First-principles data

formula  system  theory  remark  log10(R_Cu(111)/R_TiO2) for uptake at 150 °C  log10(R_Cu(111)/R_TiO2) for uptake at 250 °C  log10(R_Cu(111)/R_TiO2) for uptake at 350 °C
bare Cu(111) versus amorphous TiO2 with 4.1 OH per nm²  initial uptake of HfCl4 after the inhibitor butylphosphonic acid (100 Pa; a layer with a one-molecule gap in each cell wherever it stays), precursor at 10 Pa  transition-state theory on optB88-vdW//r2SCAN+rVV10 (no better than guessing on published processes)  r2SCAN+rVV10 missed its lab check on sticking probabilities; first steps on ideal surfaces, not a film's selectivity; one patch of a glass that a learned potential made; this approach missed its lab check on selectivity; uptake on Cu(111) is rough; uptake on TiO2 may be too high  -10.4  -9.2  -8.4